Computed values

Within DFT (r2SCAN), C at a vacancy of Au near Au on Al's site in monoclinic AlAu [P21/m, #11] (replacing one 2e Al atom whose nearest neighbor is Au at 2.59 Å, cell with β = 92°) (remark: may depend on the cell's size) is found to have a relaxation volume V_rel calculated with a supercell of 240 lattice sites of -0.7 Å^3, a nearest defect atom–Al distance of 1.98 Å and a Bader charge of the C defect atom of -3.13 e.
Within hybrid DFT (HSE06), the Nb_Hf–Ba_Hf pair in monoclinic HfO2 [P21/c, #14] (ground-state configuration in each charge state) (remark: not checked against measurements) is found to have a relaxation volume in charge state -1 with the Fermi level at the valence band maximum of 16.1 Å^3, a ΔV_rel (q = -1, EF = EC) of 16.0 Å^3, a biaxial strain coefficient of the formation energy ((001) plane, tensile strain positive) in charge state -1, Fermi energy at the valence-band maximum of -346 meV/% and a formation energy change per unit tensile strain under [100] uniaxial stress, q = -1, EF at the valence band maximum of -149 meV/%.
The V_Si–P_Si pair in 4H-CSi [P63mc, #186] (ground-state configuration in each charge state) was studied in DD-r2SCAN (remark: not checked against measurements), where its relaxation volume in charge state -1 with the Fermi level at the valence band maximum equals 0.6 Å^3, its ΔV_rel (q = -1, EF = EC) equals 0.1 Å^3, its biaxial strain coefficient of the formation energy ((001) plane, tensile strain positive) in charge state -1, Fermi energy at the valence-band maximum equals 24 meV/%, its strain sensitivity of the defect formation energy under [100] uniaxial tensile stress, signed minimum over orientations (q = -1, Fermi level at VBM) equals 5 meV/% and its maximum strain derivative of the defect formation energy over orientations, uniaxial tension along [100], charge state -1, Fermi level at the VBM equals 19 meV/%.
Within HSEsol, the N_O–Ga_Zn pair in wurtzite OZn [P63mc, #186] (ground-state configuration in each charge state) (remark: not checked against measurements) is found to have a relaxation volume ΔV_rel of the 0 charge state of -0.3 Å^3, a strain derivative of the formation energy in charge state 0 under tensile biaxial strain in the (001) plane of 5 meV/%, a strain sensitivity of the defect formation energy under [100] uniaxial tensile stress, signed minimum over orientations (q = 0) of 1 meV/% and a dE_f/dε for uniaxial stress ∥ [100] (ε > 0 in tension, q = 0, max. over orientations) of 2 meV/%.
The C_i defect in cubic Mo3Si [Pm-3n, #223] (most favorable position, C surrounded by 1 Si and 1 Mo atoms) was studied in DFT (r2SCAN) (remark: rough, from a coarse k-mesh), where its V_rel equals 9.4 Å^3.
Within DD-r2SCAN, Ga on Si's site next to interstitial Cr in diamond cubic Si [Fd-3m] (in its lowest form at each charge) is found to have a relaxation volume in charge state +1 with the Fermi level at the valence band maximum of 10.4 Å^3, a ΔV_rel (q = +1, EF = EC) of 7.7 Å^3, a lower bound over defect orientations of the formation energy change per unit tensile biaxial strain in the (001) plane, charge +1, Fermi level at VBM of -101 meV/%, a maximum dE_f/dε over defect orientations for biaxial tensile strain in the (001) plane, q = +1, EF at the VBM of -42 meV/%, a strain sensitivity of the defect formation energy under [110] uniaxial tensile stress, signed minimum over orientations (q = +1, Fermi level at VBM) of -54 meV/% and a maximum strain derivative of the defect formation energy over orientations, uniaxial tension along [110], charge state +1, Fermi level at the VBM of -4 meV/%.
The Ge_Ga–Fe_Ga pair in alpha-GaN (ground-state configuration in each charge state) was studied in DFT (r2SCAN) (remark: not checked against measurements), where its relaxation volume in charge state +1 with the Fermi level at the valence band maximum equals 0.4 Å^3, its ΔV_rel (q = +1, EF = EC) equals 6.1 Å^3, its biaxial strain coefficient of the formation energy ((001) plane, tensile strain positive) in charge state +1, Fermi energy at the valence-band maximum equals -37 meV/%, its strain sensitivity of the defect formation energy under [100] uniaxial tensile stress, signed minimum over orientations (q = +1, Fermi level at VBM) equals -13 meV/% and its maximum strain derivative of the defect formation energy over orientations, uniaxial tension along [100], charge state +1, Fermi level at the VBM equals -11 meV/%.
The La_i defect in theta-Al2O3 (lowest-energy state along the hop path) was studied in DFT (r2SCAN) (remark: a rival form or path lies close; not checked against measurements), where its relaxation volume in charge state +3 with the Fermi level at the valence band maximum equals 26.6 Å^3 and its ΔV_rel (q = +3, EF = EC) equals 48.2 Å^3.
Within DFT-PBEsol, Zn on Al's site next to a vacancy of Al in zinc-blende AlAs [F-43m] (in the lowest form on its migration path) (remark: the pair may not be bound; a rival form or path lies close; not checked against measurements) is found to have a relaxation volume in charge state -4 with the Fermi level at the valence band maximum of -13.1 Å^3 and a ΔV_rel (q = -4, EF = EC) of 1.8 Å^3.
Within DFT (r2SCAN), the Ga_Zr–F_O pair in baddeleyite (O2Zr) (ground-state configuration in each charge state) (remark: not checked against measurements) is found to have a relaxation volume ΔV_rel of the 0 charge state of -0.8 Å^3, a strain derivative of the formation energy in charge state 0 under tensile biaxial strain in the (001) plane of 95 meV/% and a formation energy change per unit tensile strain under [100] uniaxial stress, defect charge 0 of 2 meV/%.
Within DFT (r2SCAN), Fe on C's site in C [Fd-3m] (in its lowest form at each charge) is found to have a relaxation volume ΔV_rel of the 0 charge state of 7.9 Å^3, a strain derivative of the formation energy in charge state 0 under tensile biaxial strain in the (001) plane of -399 meV/% and a formation energy change per unit tensile strain under [110] uniaxial stress, defect charge 0 of -197 meV/%.
Within DFT (r2SCAN), interstitial S in TaN [P-6m2] (most stable site, S takes a site of N and pushes that atom out, S next to 6 Ta and 4 N, host N displaced off the lattice sites) (remark: rough, from a coarse k-mesh) is found to have a V_rel of 20.0 Å^3.
Within DD-r2SCAN, the V_Ga–Se_As pair in zincblende AsGa [F-43m, #216] (ground-state configuration in each charge state) is found to have a relaxation volume in charge state -1 with the Fermi level at the valence band maximum of -11.0 Å^3, a ΔV_rel (q = -1, EF = EC) of -29.2 Å^3, a lower bound over defect orientations of the formation energy change per unit tensile biaxial strain in the (001) plane, charge -1, Fermi level at VBM of 39 meV/%, a maximum dE_f/dε over defect orientations for biaxial tensile strain in the (001) plane, q = -1, EF at the VBM of 69 meV/%, a strain sensitivity of the defect formation energy under [110] uniaxial tensile stress, signed minimum over orientations (q = -1, Fermi level at VBM) of 9 meV/% and a maximum strain derivative of the defect formation energy over orientations, uniaxial tension along [110], charge state -1, Fermi level at the VBM of 58 meV/%.
Within DFT-PBEsol, the Zn_i defect in bixbyite O3Y2 (lowest-energy state along the hop path) (remark: not checked against measurements) is found to have a relaxation volume in charge state +2 with the Fermi level at the valence band maximum of 10.4 Å^3 and a ΔV_rel (q = +2, EF = EC) of 18.6 Å^3.
Within DFT (r2SCAN), the Br_i defect in rutile GeO2 [P42/mnm, #136] (lowest-energy state along the hop path) (remark: not checked against measurements) is found to have a relaxation volume in charge state +1 with the Fermi level at the valence band maximum of 25.9 Å^3 and a ΔV_rel (q = +1, EF = EC) of 34.1 Å^3.
Within hybrid DFT (HSE06), the In_i defect in 3C-GaP (lowest-energy state along the hop path) (remark: a rival form or path lies close; not checked against measurements) is found to have a relaxation volume in charge state +1 with the Fermi level at the valence band maximum of 31.1 Å^3 and a ΔV_rel (q = +1, EF = EC) of 27.8 Å^3.